crystal & space group & system & method & result \\
\hline
magnesium mercury zinc telluride Mg$_{2}$HgZnTe$_{4}$ & Pmm2, #25 & +1.6% biaxial strain in (100), no Poisson relaxation & DFT-LDA & energy difference ΔE with respect to the unstrained lattice 4.862 meV atom⁻¹; half-trace of the in-plane stress tensor (compression negative) 1.491 GPa \\
scheelite-type lutetium vanadate & - & +1.5% [100]/[001] shear strain & r2SCAN meta-GGA & energy difference ΔE with respect to the unstrained lattice 0.495 meV atom⁻¹; shear stress σ$_{s}$ 0.934 GPa \\
TlTeH & P$\bar{1}$, #2 & biaxially strained by +1.6% in the (100) plane & DFT-LDA & energy difference ΔE with respect to the unstrained lattice 1.235 meV atom⁻¹; half-trace of the in-plane stress tensor (compression negative) 0.302 GPa \\
Be2Zn2TeSe3 & Pm & +2% biaxial strain in the (100) plane, other dimensions held & r2SCAN meta-GGA & energy difference ΔE with respect to the unstrained lattice 8.195 meV atom⁻¹; half-trace of the in-plane stress tensor (compression negative) 2.954 GPa \\
Cu$_{2}$CdSiSeTe$_{3}$ & Cm, #8 & uniaxial strain ∥ [100]: -3% & r²SCAN+SOC & energy difference ΔE with respect to the unstrained lattice 5.044 meV atom⁻¹; σ (uniaxial, tension positive) -2.032 GPa \\
beta-carborundum & - & biaxially strained by +1% in the (111) plane & DFT (PBEsol) & energy difference ΔE with respect to the unstrained lattice 3.570 meV atom⁻¹; half-trace of the in-plane stress tensor (compression negative) 5.691 GPa \\
tetragonal perovskite lead(II) titanate & - & +2.4% [100]/[001] shear strain & DFT (PBEsol) & energy difference ΔE with respect to the unstrained lattice 1.321 meV atom⁻¹; shear stress σ$_{s}$ 1.423 GPa \\
Cu$_{2}$CdSiSSe$_{3}$ & Cm, #8 & uniaxial strain ∥ [100]: -1.6% & DFT (PBEsol) & energy difference ΔE with respect to the unstrained lattice 1.272 meV atom⁻¹; σ (uniaxial, tension positive) -1.206 GPa \\